Computed values

Formula; Symmetry; System; Functional; Remark; Result; measured
Y8NSe3S3; R-3m, #166; S_{Se}^{×}, 30-atom supercell; HSE; -; density of states N(E) averaged over approximately EF ± 0.4 eV 0.296 states/eV per atom; -
Pd3SbO8; R-3m, #166; Sb_{Pd}^{×}, 24-atom supercell; PBEsol+DMFT; -; "largest long-lived d-shell local moment in the paramagnetic state 0.804 μ_B; maximum short-time (τ = 0) d-shell moment 1.211 μ_B"; -
CoNi4; C2/m, #12; -; MEAM (force field); -; volume per atom 11.0 Å³ per atom; -
La2Cu2O5; Pbam; Hf substituting for Cu, 1 in 8; r2SCAN+SOC; -; density of states N(E) averaged over approximately EF ± 0.4 eV 0.204 states/eV per atom; -
ThNF; R-3m, #166; (10-10)-oriented surface, 3.4 Å thin film; GGA-PBEsol; -; electron affinity (EA) 3.72 eV; -
AgGaTe2; P21/c, #14; (010)-oriented surface, 8.2 Å thin film; HSE; -; E_vac − E_VBM 5.67 eV; -
Zn2HfSnO6; P21/c; -; MACE-MPA-0 (machine-learned potential); -; "polycrystalline shear modulus in the Voigt-Reuss-Hill approximation 83.05 GPa; Hill-averaged Young's modulus 215.4 GPa; max. Γ phonon freq. (computed cell) 703.7 1/cm; νH 0.297; polycrystalline P-wave velocity 6.167 km s⁻¹; aggregate shear-wave velocity VS 3.314 km s⁻¹"; -
CaCu2P2; P4/nmm; (100) surface, 6.0 Å film; BEEF-vdW; -; computed electronic band gap 0.00 eV; -
cubic Ir2O7Sc2; Fd-3m; Bi-for-Ir substitution, 1 of 8 replaced; r²SCAN; -; substitution energy 0.09 eV; -
Sr2MgZnBi4; I-4m2; (100) surface, 6.8 Å film; GGA-PBEsol; -; computed electronic band gap 0.00 eV; -
Sr2AgZn; P4/mmm, #123; (110)-oriented surface, 10.9 Å thin film; HSE12; -; density of states N(E) averaged over approximately EF ± 0.2 eV 0.655 states/eV per atom; -
ScZr5Ru4; P4/mmm, #123; (101)-oriented surface, 12.7 Å thin film; GGA-PBEsol; -; γ_surf 2.34 J/m²; -
ScAlO3 perovskite; -; (100)-oriented surface, 7.8 Å thin film; r²SCAN; -; E_vac − E_VBM 6.71 eV; -
LaAuBi2; P4/nmm; Ni substituting for Au, 1 in 8; GGA-PBEsol; -; density of states N(E) averaged over approximately EF ± 0.4 eV 0.490 states/eV per atom; -
YSc3Zn8; P3m1, #156; Vac_{Zn}^{×} (site 2 of 4), 36-atom supercell; LDA; -; density of states N(E) averaged over approximately EF ± 0.4 eV 0.852 states/eV per atom; -
YAl; Cmcm; (001) surface, 4.4 Å film; GGA-PBEsol; -; density of states N(E) averaged over approximately EF ± 0.2 eV 1.225 states/eV per atom; -
TiMoGe4; F222; (110) surface, 8.5 Å film; r²SCAN; -; "⟨dNN⟩ 2.551 Å; film thickness t from the outermost nuclear positions 7.977 Å; shortest interatomic contact 2.513 Å"; -
Pb4SnTe5; I4/mmm, #139; (001)-oriented surface, 16.0 Å thin film; GGA-PBEsol; -; computed electronic band gap 0.47 eV; Pb0.8Sn0.2Te (alloy, Fm-3m): band gap = 0.21 eV (300 K, p-type, near-surface region, from extrapolation of capacitance curve, electrolyte capacitance-voltage)
Nb2VGe6; C222; -; r²SCAN; -; enthalpy of formation -0.25 eV atom⁻¹; -
Ti5ZnSb2; I4/mcm, #140; (101)-oriented surface, 4.6 Å thin film; GGA-PBEsol; -; vacuum work function 3.91 eV; -
CaPtP; Pmc21, #26; (110)-oriented surface, 3.8 Å thin film; HSE; -; computed min. direct gap 1.016 eV; -
Y2Mo2O7 pyrochlore; -; Ca_{Y}, 1-in-8 replacement; HSE; -; "density of states N(E) averaged over approximately EF ± 0.4 eV 0.017 states/eV per atom; total spin magnetic moment of the cell 15 μ_B; largest on-site spin moment 1.297 μ_B"; -
HfTaN2; P-3m1, #164; (10-10)-oriented surface, 10.3 Å thin film; r2SCAN+SOC; -; γ_surf 0.10 J/m²; -
TiAuAl2; P4/mmm, #123; Vac_{Au}^{×}, 32-atom supercell; r2SCAN+SOC; -; density of states N(E) averaged over approximately EF ± 0.4 eV 0.507 states/eV per atom; -
MgAgSn; I4/mmm, #139; Cu_{Ag}, 1-in-10 replacement; HSE; -; density of states N(E) averaged over approximately EF ± 0.4 eV 0.318 states/eV per atom; -
LaLuO2Te; I4mm, #107; -; HSE; -; "elastic constant C44 5.34 GPa; νH 0.359"; -
YZnPS; -; P_{S}^{×} in a sheet, 32-atom supercell; LDA; doubtful; vacuum work function 6.45 eV; -
SrCa3Ge2; Pmc21, #26; (010)-oriented surface, 9.0 Å thin film; HSE12s; -; computed electronic band gap 0.32 eV; -
Ti2Pt; I4/mmm, #139; -; GGA-PBEsol; -; frequency of the lowest Γ-point optical mode (negative values denote imaginary frequencies) 147.3 1/cm; -
YbVO3; Pnma, #62; (001)-oriented surface, 7.8 Å thin film; PET-OMat-S (machine-learned potential); -; γ_surf 1.52 J/m²; -
Mo2GaC MAX phase; -; F_{C}, 1-in-8 replacement; r²SCAN; -; "cell length a 3.051 Å; lattice constant c 13.31 Å; doped-site bond distance d_avg, averaged over the 6 nearest neighbours 2.438 Å; relative change in mean atomic volume 1.360 %"; -
Zr5CN4; Immm, #71; Vac_{Zr}^{×} (site 3 of 3), 30-atom simulation cell, with respect to the elemental phases; HSE; doubtful: it includes the strain energy of another functional's geometry; energy of formation 4.50 eV; -